Simulation summary

Task: estimate the r²SCAN + transition-state theory with a kT/h prefactor result for a Si dangling bond (backed by two O and one Si) near the interface of SiO2 on Si0.75Ge0.25(110) strained to Si (1.4 Å into the amorphous SiO2 from interface 1, total charge 0, reaction: Si• + HCl → Si-Cl + H) (remark: one path at one site in one model; not checked against measurements).
Answer: decadic logarithm of the forward rate constant in 1/s, corrected for zero-point energy, at 125 °C 7.4, decadic logarithm of the forward rate constant in 1/s, corrected for zero-point energy, at 400 °C 9.9, log10 of the ZPE-corrected reverse rate constant in s⁻¹ at 125 °C 4.8 and log10 of the ZPE-corrected reverse rate constant in s⁻¹ at 400 °C 8.3

Task: estimate the rev-vdW-DF2 result for HCHO/Ru(0001) with 1.9 EtCp nm⁻² preadsorbed (slab cell with a surface area of 1.59 nm²) (remark: this method missed its lab check on clean surfaces).
Answer: adsorption energy E_ads (negative = bound) -1.31 eV

Task: estimate the HSE06 on r²SCAN geometries result for an O atom (bonded to 1 In, 1 Ga and 2 Zn; 3.98 Å from the defect) at an O vacancy holding one H (charge +1; as H on metal; the missing O was bonded to 1 In, 2 Ga and 1 Zn; nearest metals Zn at 2.0 Å, Ga at 2.2 Å, In at 2.3 Å, Zn at 3.3 Å and Ga at 3.4 Å) in amorphous form of InGaZnO4 (remark: such values missed their lab check; a learned potential made the glass; includes a lasting rearrangement of the glass; the sign means little, as η is near 1).
Answer: oxygen-17 quadrupolar coupling C_Q 1.30 MHz

Q: What does CCSD(T)//ωB97X-D3(BJ) give for the reaction WO2H2(g) + e⁻ → W(O)H2⁻(g) + O(g) (remark: not checked against measurements; some of this molecule's thresholds have a large triples correction; a ground state's spin is unsure)?
A: The thermochemical onset at 0 K is 6.13 eV.